First-principles data

compound	space group	case	functional	remark	result
rock-salt zirconium(III) nitride	Fm-3m	(001) face, film 6.8 angstroms in thickness	r2SCAN meta-GGA	-	surface energy γ 1.55 J m-2
SnSi3	Pmma	-	DFT (PBEsol)	-	mean atomic volume 22.9 A^3/atom
Re3W4	I4mm	Ta atom occupying a W lattice site (Ta_{W}) (site 2 of 4), 25% Ta-doped	DFT (PBEsol)	-	density of electronic states g(E) within roughly 0.4 eV on either side of the Fermi level 0.750 states/eV per atom
Mg4PBr5	P-62m	(10-10) surface, 6.8 Å film	DFT (PBE)	-	surface energy γ 0.09 J m-2
Be5Hf	P6/mmm	-	DFT (PBE)	-	compression modulus 131 GPa
ordered Ba0.75Sr0.25S	Pm-3m	neutral native Sr interstitial (Sr_{i}), 32-atom host supercell	WC	doubtful: the moment doesn't fit the electron count, so bands are partly filled on this k-mesh	total spin moment per cell 1.216 μB; largest local spin magnetic moment μ_spin 0.222 μB
AlSc2N3	Immm	(001) face, film 13.7 angstroms in thickness	DFT (PBEsol)	-	valence band maximum below the vacuum level 3.38 eV
Al2CuNi	Imm2	(100) face, film 5.5 angstroms in thickness	DFT (PBE)	doubtful	density of electronic states g(E) within roughly 0.2 eV on either side of the Fermi level 0.302 states/eV per atom
SiSn	Pmma	(100) surface, 4.1 Å film, hydrogen-capped	HSE06 hybrid DFT	-	calculated band gap 2.54 eV
LiGaTe2 (lithium gallium ditelluride)	R3m	(11-20) face, film 6.6 angstroms in thickness	DFT (PBE)	-	electron affinity χ 4.30 eV
Al6PAs5	Pm	-	r2SCAN meta-GGA	-	hole effective mass (harmonic mean over directions) 0.282 m₀
O'3-sodium nickel dioxide	C2/m	(100) face, film 5.0 angstroms in thickness	r2SCAN meta-GGA	-	surface energy γ 1.25 J m-2